compound & case & method & remark & electron affinity E$_{vac}$ − E$_C$ (bulk E$_C$, surface with positive bound polarization charge) [eV] & electron affinity from the bulk CBM at the negative polar surface [eV] \\
\hline
freestanding (111)-oriented Hf$_{0.5}$Zr$_{0.5}$O$_2$ thin film 2 cation layers thick, cut from the ferroelectric orthorhombic Pca2_1 phase & polar axis: c, ordering: alternate Hf and Zr planes, cell area: 45 Å², adsorbed per face: 4 H$_2$O/cell, positive-to-negative face transfer: 1 H⁺/cell & HSE06 on r2SCAN+rVV10 geometries & not checked against measurements; some molecules are loosely bound and turn easily; sensitive to the arrangement of H; the k-mesh can miss a band edge & 1.24 & 0.17 \\
a free-standing (111) film of 5 cation layers cut from polar orthorhombic (Pca21) HfO2 & polar axis c, with 1 × (NH2⁻ added on the positive face and H⁺ added on the negative face) per 45 Å² cell & r2SCAN+rVV10 & not checked against measurements; sensitive to the arrangement of H; the k-mesh can miss a band edge & 1.69 & 1.54 \\